Task: estimate the CHGNet 0.3.0 (machine-learned potential) result for monoclinic ZrTaNbN3 (C2/c, no. 15).
Answer: average volume per atom 11.3 Å³/atom